First-principles data

Within GLLB-SC, zinc-blende GaP (F-43m) is found to have a calculated band gap of 2.5 eV. Experiment gives GaP (F-43m) a band gap of 2.26 eV (cubic, 300 K).
Within DFT (PBE), Ga5PSb4 (P4/mmm) (remark: doubtful) is found to have a N(E) within ~0.2 eV of E_F of 0.477 states/eV per atom.
tungsten digermanide (I4/mmm) was studied in r2SCAN meta-GGA, where its frequency of the lowest Γ-point optical mode (negative values denote imaginary frequencies) equals 168.3 cm-1.
RuFeSi4 (R-3m) was studied in PET-OMat-S (machine-learned potential), where its V/N equals 14 Å³/atom.
SiGe5N8 (Pm) (+2.4% uniaxial strain along [010]) was studied in DFT (PBE), where its maximum first-shell N–neighbour separation r_max equals 1.886 Å and its average Poisson strain equals -0.463 %.
Ba2SrHf3O9 (P4/mmm) was studied in DFT (PBE) (remark: doubtful), where its hole eff. mass (directional harmonic avg.) equals 1.261 m_e.
Within DFT (PBE), In2GaAlO6 (R3) (+2% uniaxial strain along [0001]) (remark: doubtful) is found to have a hole eff. mass (directional harmonic avg.) of 1.654 m_e.
Within TPSS, Sn2PbSi5 (Cmm2) is found to have a calculated band gap of 0.0 eV.